First-principles data

compound, symmetry, system, method, remark, result
cuprite Cu2O, -, "Bi_Cu, site fraction 1/16", r2SCAN, "doubtful: the moment doesn't fit the electron count, so bands are partly filled on this k-mesh", total spin moment per cell 1.852 μ_B; largest on-site spin moment 0.220 μ_B
Li4SeO5, C2/c, "vanadium substituting for selenium, site fraction 1/4", PBEsol+U, -, total spin moment per cell 1 μ_B
Na3Ca3InP4, P63mc, "neutral P vacancy (4-fold site), 44-atom cell", r2SCAN, "doubtful: the moment doesn't fit the electron count, so bands are partly filled on this k-mesh", total spin moment per cell 0.778 μ_B; largest on-site spin moment 0.033 μ_B
ramsdellite-type TiO2, -, "Ca_Ti, 25% Ca substitution", LDA, -, total spin moment per cell 2 μ_B; largest on-site spin moment 1.052 μ_B
X1-La2SiO5, -, "Br_O (site 4 of 5), site fraction 1/40", TASK, -, total spin moment per cell 1 μ_B; largest on-site spin moment 0.303 μ_B
HfPtS4, P-3m1, "neutral V_S (next to 3 Hf), 24-atom supercell", LDA, doubtful, total spin moment per cell 0.400 μ_B; largest on-site spin moment 0.095 μ_B
Ce3Pt3Bi4, I-43d, "Si substituting for Bi, 1 in 16", r2SCAN, "doubtful: the moment doesn't fit the electron count, so bands are partly filled on this k-mesh", total spin moment per cell 2.157 μ_B; largest on-site spin moment 0.771 μ_B
Ga3AlP4, P-1, "neutral P_i, 32-atom supercell", B3PW91, -, total spin moment per cell 1 μ_B; largest on-site spin moment 0.223 μ_B